Computed values

Within r²SCAN, murdochite-type Ni<sub>6</sub>MnO<sub>8</sub> is found to have a bulk modulus B<sub>0</sub> of 187 GPa.
Within r2SCAN+U, Na3Cu2FeO6 (C2/m) is found to have a bulk modulus B<sub>0</sub> of 98 GPa.
CoNiSi4 (R-3m) was studied in GGA-PBEsol, where its bulk modulus B<sub>0</sub> equals 183 GPa.
Within r2SCAN+rVV10, Ti<sub>3</sub>SnO<sub>8</sub> (Cmmm) is found to have a bulk modulus B<sub>0</sub> of 233 GPa.
Within r²SCAN, NbNiSi<sub>2</sub> (Pnma) is found to have a bulk modulus B<sub>0</sub> of 170 GPa.
Within r²SCAN, scheelite-type SrMoO<sub>4</sub> is found to have a bulk modulus B<sub>0</sub> of 73 GPa. In the lab, SrMoO4 (I41/a) shows a bulk modulus of 73 GPa.
Within r²SCAN, NbReSi (P-62m) is found to have a bulk modulus B<sub>0</sub> of 262 GPa.
Within r²SCAN, Lu5Re2O12 (C2/m) is found to have a bulk modulus B<sub>0</sub> of 188 GPa.
Within r2SCAN+rVV10, Ti<sub>8</sub>C<sub>3</sub>N<sub>4</sub> (P4<sub>3</sub>32) is found to have a bulk modulus B<sub>0</sub> of 250 GPa.
ScNi<sub>2</sub>In (Fm-3m) was studied in r²SCAN, where its bulk modulus B<sub>0</sub> equals 133 GPa.
AgI<sub>2</sub> (C2/m) was studied in r2SCAN+rVV10, where its bulk modulus B<sub>0</sub> equals 22 GPa.
Within r²SCAN, CoAl<sub>4</sub> (Cmmm) is found to have a bulk modulus B<sub>0</sub> of 118 GPa.
In<sub>4</sub>AsP<sub>3</sub> (I-42m) was studied in r2SCAN+rVV10, where its bulk modulus B<sub>0</sub> equals 68 GPa.
Within r2SCAN+rVV10, HoAsO<sub>4</sub> (I4<sub>1</sub>/amd) is found to have a bulk modulus B<sub>0</sub> of 154 GPa.
Ca5Sn2As6 (Pbam) was studied in r2SCAN+rVV10, where its bulk modulus B<sub>0</sub> equals 50 GPa.
ilmenite-type ZnGeO<sub>3</sub> was studied in GGA-PBEsol, where its bulk modulus B<sub>0</sub> equals 185 GPa.
Ba<sub>2</sub>Y<sub>2</sub>Zn<sub>8</sub>O<sub>13</sub> (P1) was studied in r²SCAN, where its bulk modulus B<sub>0</sub> equals 109 GPa.
SrCa<sub>5</sub>O<sub>6</sub> (C2/m) was studied in r²SCAN, where its bulk modulus B<sub>0</sub> equals 112 GPa.
Within r²SCAN, Hf<sub>2</sub>VAl<sub>3</sub> (R-3m) is found to have a bulk modulus B<sub>0</sub> of 128 GPa.
β-CdC<sub>2</sub>O<sub>4</sub> was studied in r²SCAN, where its bulk modulus B<sub>0</sub> equals 53 GPa.
BeAl<sub>2</sub>SiN<sub>4</sub> (Pmn2<sub>1</sub>) was studied in r²SCAN, where its bulk modulus B<sub>0</sub> equals 218 GPa.
Sb<sub>2</sub>TeSe<sub>2</sub> (R-3m) was studied in r2SCAN+rVV10, where its bulk modulus B<sub>0</sub> equals 34 GPa.
Within r2SCAN+rVV10, Y<sub>2</sub>Ir<sub>2</sub>Sn (P4/mbm) is found to have a bulk modulus B<sub>0</sub> of 118 GPa.
Within r²SCAN, MnRh<sub>4</sub>Zn<sub>3</sub> (Pmmm) is found to have a bulk modulus B<sub>0</sub> of 191 GPa.